DFT results

crystal  space group  functional  remark  result  measured
lithium indium ditelluride (LiInTe2)  P-3m1, No. 164  r2SCAN meta-GGA  without LO-TO splitting  ω_max(Γ) 235 1/cm  -
Ag1 P2 Zr6  P-62m, No. 189  HSE06 hybrid DFT  -  density of electronic states g(E) within roughly 0.2 eV on either side of the Fermi level 0.622 states/eV per atom  -
Hf1 Mg1 N2  R-3m, No. 166  DFT (PBEsol)  -  lowest Γ-point phonon frequency excluding acoustic modes (imaginary reported as negative) 163.5 1/cm  -
B1 In3 P4  P-4m2, No. 115  r2SCAN meta-GGA  doubtful  electron band mass 0.26 m_0  -
SbAlB2P4  Pm  DFT-LDA  -  density of electronic states g(E) within roughly 0.2 eV on either side of the Fermi level 0.166 states/eV per atom  -
ordered Fe4CoSn0.5Si0.5  I4/mmm, No. 139  DFT (PBEsol)  -  enthalpy of formation 0.0 eV/atom  -
rock-salt magnesium monoxide  -  vdW-DF-cx  -  calculated band gap Eg 4.5 eV  band gap = 7.8 eV (magnesia)
Ga2AsBi  I-42d  DFT (PBEsol)  -  volume per atom 27 Å^3/atom  -